formula & symmetry & case & functional & remark & result \\
\hline
Li2ZnCl4 & Pnma & - & DFT-r2SCAN & - & root-mean-square displacement of Li along one axis at 0 K 0.111 Å; root-mean-square displacement of Zn along one axis at 0 K 0.053 Å; root-mean-square displacement of Cl along one axis at 0 K 0.062 Å \\
ZnMnF$_{4}$ & P2$_{1}$/c, no. 14 & - & r2SCAN+U & - & F$_{vib}$(50 K) 46 meV per atom; F$_{vib}$(100 K) 44 meV per atom; F$_{vib}$(200 K) 31 meV per atom; F$_{vib}$(298 K) 9 meV per atom; F$_{vib}$(600 K) -100 meV per atom; F$_{vib}$(1000 K) -301 meV per atom \\
rock-salt PbTe & Fm$\bar{3}$m, no. 225 & at T = 300 K & r2SCAN+rVV10 & - & median mean free path of heat-carrying phonons 5.1 nm; median velocity of the phonons responsible for heat conduction 1.5 km s⁻¹; median phonon scattering time for heat-carrying modes 3.2 ps \\
NdYbS$_{3}$ & Cmcm, no. 63 & at T = 300 K & DFT-r2SCAN & - & lattice thermal conductivity 2.6 W/mK; isotopically pure lattice thermal conductivity 2.7 W/mK; lattice thermal conductivity of a polycrystal with 100 nm grains 1.9 W/mK; thermal diffusivity due to phonons 1.6 mm²/s; isochoric volumetric heat capacity 1.66 MJ/(m³ K); anharmonic phonon line width in % of frequency (heat-capacity-weighted average) 1.9 \\
SrHfGeO$_{5}$ & C2/c, no. 15 & - & DFT-HSE06 & - & ε$_{∞}$ 3.34; refraction index 1.83; birefringence Δn 0.058; sub-bandgap reflectance 0.086; α$_{el}$ 11.7 Å³ per formula unit \\
γ-eucryptite (LiAlSiO$_{4}$) & - & - & DFT-r2SCAN & without LO-TO splitting & top zone-centre optical mode 1099 cm-1 \\
YP$_{3}$O$_{9}$ & C222$_{1}$, no. 20 & - & DFT-r2SCAN & - & average on-site harmonic force constant for yttrium 206 N/m; average on-site harmonic force constant for phosphorus 1048 N/m; average on-site harmonic force constant for oxygen 397 N/m \\
KYO2 & R-3m & - & DFT-r2SCAN & - & frequency of the highest phonon mode 543 cm-1; frequency of the uppermost LO branch as q → 0 543 cm-1; average phonon frequency 264 cm-1; Debye temperature θ$_{D}$ from the average phonon frequency 507 K; widest gap in the phonon density of states 0 cm-1; vibrational zero-point energy 49.2 meV per atom \\
Cu$_{2}$MnSnTe$_{3}$S & Cm, no. 8 & at T = 300 K & r2SCAN+rVV10 & - & third-order force as a percentage of the second-order force for classical thermal displacements 24; percentage of the inverse lifetime of heat-carrying phonons due to four-phonon collisions 17; percentage contribution of tunneling to thermal conductivity 1 \\
Sr$_{2}$Ti$_{4}$O$_{9}$F$_{2}$ & C2/m, no. 12 & at T = 300 K & DFT-r2SCAN & - & third-order force as a percentage of the second-order force for classical thermal displacements 14; percentage of the inverse lifetime of heat-carrying phonons due to four-phonon collisions 11; percentage contribution of tunneling to thermal conductivity 31 \\
BaLaAgSe$_{2}$S & Cmcm, no. 63 & - & r2SCAN+rVV10 & - & r.m.s. amplitude of vibration of lanthanum parallel to the a axis at 298 K 0.080 Å; root-mean-square displacement of lanthanum atoms along b at 298 K 0.102 Å; rms vibrational amplitude of lanthanum in the c direction at 298 K 0.083 Å; r.m.s. amplitude of vibration of selenium parallel to the a axis at 298 K 0.097 Å; root-mean-square displacement of selenium atoms along b at 298 K 0.098 Å; rms vibrational amplitude of selenium in the c direction at 298 K 0.105 Å \\
Ba3(BO3)(PO4) & P63mc & - & DFT-r2SCAN & - & per cent change in a-axis length for a unit-cell volume change of 1 per cent 0.33; percent change in lattice parameter c per 1% change in volume 0.35 \\